crystal & system & theory & remark & interlayer slip barrier per unit interface area [meV Å⁻²] & max. interlayer shear stress [MPa] & C11 component of the monolayer's 2D stiffness tensor [N/m] & C12 component of the monolayer's 2D stiffness tensor [N/m] \\
\hline
a bilayer of ZrSSe (Se-Zr-S from the bottom) on ZrSSe (S-Zr-Se from the bottom) sliding from AbC AcB to AbC BaC stacking & sites lettered from the bottom, anions in capitals & r²SCAN+rVV10 & not checked against measurements & 1.097 & 256 & 77.6 & 15.5 \\